HSE06 on r2SCAN geometries predicts that an H atom (of a hydroxyl; nearest O at 0.978 and 2.13 Å; its O has In at 2.05 Å (which has 4 O), In at 2.18 Å (6 O)) at interstitial H (charge -1; as a hydroxyl; nearest metals In at 2.7 Å, In at 2.7 Å, In at 2.9 Å, In at 3.3 Å and In at 3.3 Å) in a-In-Zn-O (cation ratio In:Zn = 5:1) (remark: such values missed their lab check, which had only other elements; a learned potential made the glass; metals trap two of the electrons, and in HSE06 such forms are almost never as stable as charge +1; includes a lasting rearrangement of the glass) has a ²H quadrupolar coupling constant (C_Q) of 0.261 MHz and a quadrupolar asymmetry of 0.07.
r2SCAN on r2SCAN+rVV10 geometries predicts that an F atom (bonded to C, and to Hf of the surface) of intact adsorbed hexafluorobutadiene on clean monoclinic HfO₂(1̄11) surface (coverage 0.76 per nm²) (remark: at best metastable, as a reacted form is lower) has an atoms-in-molecules (AIM) charge on F in the ground state of -0.67 e, a Bader charge of F with the core hole (hole charge included) of 0.02 e and an adsorbate Bader electron gain in the core-hole state (overstates charge transfer) of 0.20.
hybrid DFT (HSE06) predicts that the Ta_Al defect in sapphire (Al₂O₃) (charge 0, spin 1, about C3 symmetry, nucleus: Al with 6 O at 1.84 to 1.98 Å, 3.57 Å from the atom with the most spin, mean of 3 alike) (remark: the isotropic part lacks core polarization) has an isotropic hyperfine parameter a for ²⁷Al of 10.3 MHz and a ²⁷Al anisotropic hyperfine constant b (A∥ = a + 2b) of 0.73 MHz.
TASK on r2SCAN geometries gives cadmium-doped germanium (Fd-3m) with a substitutional dopant concentration of 6.8×10²⁰ cm⁻³ (1.56 at.%) (periodic array of neutral dopants, at the undoped r2SCAN lattice, no spin-orbit coupling, conduction band edge taken at L) (remark: the same calculation in HSE06 missed its lab check) an optical gap widening in a charged cell of the undoped host with as many holes and a uniform negative background of 0.967 eV, a hole optical effective mass (undoped host, same hole concentration, jellium background) of 0.299 m_0 and an unscreened intraband plasma energy ħω_p of the undoped host cell charged with an equal number of holes in jellium of 2.51 eV.
r2SCAN on r2SCAN+rVV10 geometries gives a surface Al atom (bonded to 9 Al, and to Al of the adsorbate; level with the adsorbate-free surface's top heavy atom; one of 3 alike) beside the adsorbed product of the step AlMe2* → AlMe* + Me* (earlier: AlMe3 monomer dissociates at its bond to Me) on adsorbate-free Al (111) facet (coverage 0.91 per nm²) (remark: the product may have lower forms) an atoms-in-molecules (AIM) charge on Al in the ground state of -0.13 e and a Bader charge of Al with the core hole (hole charge included) of -1.74 e.
rev-vdW-DF2 gives a bilayer of HfSSe (Se-Hf-S from the bottom) on HfS₂ in AbC CaB stacking (sites lettered from the bottom, anions in capitals, strained to a common lattice) (remark: not checked against measurements; sensitive to the choice of valence shells) a stacking energy relative to AbC AbC of 78.45 meV per unit cell and a d_int (distance between the layers' facing atomic planes) of 3.566 Å.
hybrid DFT (HSE06) predicts that B on Si's site next to Cl on C's site in 4H-SiC in P63mc (4H polytype, charge -1, spin 1/2, on the hexagonal site of C and the quasi-cubic site of Si, about C1 symmetry, nucleus: C with 4 Si at 1.83 to 1.90 Å, 1.83 Å from the atom with the most spin) has an isotropic ¹³C hyperfine coupling constant of 22.4 MHz, a dipolar part of the ¹³C hyperfine interaction, (A∥ − A_iso)/2 of 2.25 MHz, a Voronoi atomic spin population ρ of 0.033 electrons, a PAW-sphere s spin population of the atom of 0.003 electrons and a site-projected net spin of p character (PAW sphere) of 0.005 electrons.
ωB97M-V/SMD//B3LYP-D4 gives the second transition state in the aqueous cleavage of the Si-O bond of Si(OH)3-OB(OH)2 (a cluster model of borosilicate glass) by two HF (3 further explicit waters, etchant at 1 mol/L, its parts already together, associative path; at this point: H transfer) a bond order (Wiberg) of the Si–O linkage to the departing fragment of 0.42, a partial charge on the central Si from IAO population analysis of 1.93 e and an IAO atomic charge on the departing O atom of -0.78 e.
DFT (r2SCAN) predicts that the Bᵢ defect in tetragonal Ta₄N₅ (tantalum nitride) in No. 87 (under 1 bar each of B2H6 and H2, if no compound forms) (remark: not checked against measurements) has a log10 of the equilibrium concentration of dissolved B in atoms per host atom at 100 °C of -34.1, a log10 of the equilibrium concentration of dissolved B in atoms per host atom at 400 °C of -16.7 and a log10 of the equilibrium concentration of dissolved B in atoms per host atom at 800 °C of -8.6.
r2SCAN-D4//ωB97X-D3(BJ) gives the reactant complex of the gas-phase abstraction Cu(P(CH3)3)(acac) + OH → Cu(P(CH2)(CH3)2)(acac) + H2O (doublet; acac: acetylacetonate) (remark: not checked against measurements) a relative enthalpy at 298 K (vs. separated reactants) of -206.3 kJ mol⁻¹.
r2SCAN with HSE06 band edges gives the P_Ga defect in cubic Ga₇AlAs₈ (gallium aluminum arsenide) in No. 216 (an ordered alloy, on the 4a site with 4 As neighbours at a mean 2.46 Å) (remark: such peaks were too low in GaN) an emission maximum assuming radiative electron capture by a center of charge +2 of 0.70 eV.
HSE06 on r2SCAN geometries gives an H atom (neighbours Zn at 1.64 Å (which has 3 O), Ga at 1.66 Å (4 O), In at 2.23 Å (4 O); nearest O at 2.33 and 2.48 Å) at an O vacancy with one H 3.6 Å away (charge 0; as H on metal; the missing O was bonded to 1 In, 1 Ga and 1 Zn; the metals nearest to the vacant site are In at 1.9 Å, In at 2.0 Å, In at 2.1 Å, In at 3.3 Å and In at 3.8 Å) in amorphous In-Ga-Zn oxide (In:Ga:Zn = 2:1:2) (remark: a learned potential made the glass; this form is never the stable one in HSE06) an integrated s spin density within the atom's PAW sphere of 0.004 electrons.
DD-RSH-CAM predicts that the Pt_Hf defect in HfZrO₄ (hafnium zirconium oxide) in No. 2 (an ordered alloy) (remark: spin-orbit coupling matters here, and is left out; less sure for a partly filled d or f shell) has a (0/+) donor level above the valence band of 1.63 eV, a (0/+) donor level below the conduction band of 4.90 eV, a (2-/0) transition level above the valence band of 3.50 eV, a (2-/0) transition level below the conduction band of 3.03 eV, a (4-/2-) transition level above the valence band of 5.39 eV and a (4-/2-) transition level below the conduction band of 1.14 eV.
HSE06 on r2SCAN geometries predicts that an O atom (bonded to 2 In and 2 Zn; 3.27 Å from the defect) at an O vacancy holding one H (charge +1; as H on metal; the missing O was bonded to 1 In and 3 Zn; nearest metals Zn at 2.0 Å, Zn at 2.2 Å, In at 2.6 Å, Zn at 2.7 Å and Zn at 3.2 Å) in a-In-Zn-O (cation ratio In:Zn = 1:5) (remark: such values missed their lab check; a learned potential made the glass) has an oxygen-17 quadrupolar coupling C_Q of -2.52 MHz.
harmonic transition-state theory on rev-vdW-DF2 gives the surface reaction CHCHCH(a) → C₂H₂(a) + CH(a) on NiSi(010) terminated by both Ni and Si atoms (cell with b < a < c) (remark: this method missed its lab check on barriers; the barrier may be too low, as DFT didn't follow the whole path) a log10(k_f/s⁻¹) at 200 °C of 3.7, a log10(k_f/s⁻¹) at 300 °C of 5.4, a log10(k_f/s⁻¹) at 400 °C of 6.5 and a 300 °C reverse rate constant per site at unit coverages, log10(k/s⁻¹) of 3.6.
RPBE ΔSCF on r2SCAN+rVV10 geometries predicts that an N atom (bonded to 2 C and Hf; N-C 1.40 to 1.46 Å, N-Hf 2.11 Å; one of 3 alike) of intact adsorbed Hf(NEt2)4 on Ru(0001)-(2×2) with 0.25 ML of O in hcp sites (coverage 0.57 per nm²) (remark: not checked against measurements) has a core-level N 1s binding-energy shift (relative to N bonded to 2 C and Hf in gaseous Hf(NEt2)4, after adding the adsorbate-free surface's work function) of -0.17 eV.